| Compound | Space group | Theory | Remark | Enthalpy of formation [eV/atom] |
|---|---|---|---|---|
| CuHg2GaSe4 | I-42m | PET-OMat-S (machine-learned potential) | - | -0.3 |
| Pb6S5 | C2/m | hybrid DFT (HSE06) | - | -0.4 |
| Zr4N | Pm-3m | WC | - | -0.8 |
| CaIn2SiGe | C2/m | hybrid DFT (HSE06) | - | -0.2 |
| Sr4GeSeI2 | P2/m | DFT (r2SCAN) | - | -1.7 |
| Al4AsSe3 | I4/mmm | SevenNet-0 (machine-learned potential) | - | -0.3 |
| CuSn2 | Pnnm | MACE-MPA-0 (machine-learned potential) | doubtful: it relaxed to a cell whose proportions differ from the given one's by over 8% | 0.1 |
| KYS2 | P-3m1 | SCAN | - | -2.2 |
| Sn3S5Se | R3 | vdW-DF2 | - | -0.4 |
| Ga3B2Bi5 | I-4m2 | r²SCAN+SOC | - | 0.4 |
| Ag8Ge | I4/mmm | DFT (PBEsol) | - | 0.0 |
| AgInS2 | P3m1 | MACE-MPA-0 (machine-learned potential) | - | -0.3 |